At the SevenNet-0 (machine-learned potential) level, monoclinic RbK₃Ga₄H₄ in Pm, monoclinic shows a heat of formation of -0.24 eV per atom. At the rVV10 level, rhombohedral CB₄Cl₆O in R3m, rhombohedral (at a pressure of 1 GPa) shows a calculated bandgap energy of 3.88 eV. According to SevenNet-0 (machine-learned potential), trigonal BaMgAg₂Ta₂O₈ in P3̄, trigonal has an average volume per atom of 15.3 Å3/atom. According to rVV10, triclinic SbPbF₇ in P1̄, triclinic (at a pressure of 4 GPa) has an average volume per atom of 13.1 Å3/atom.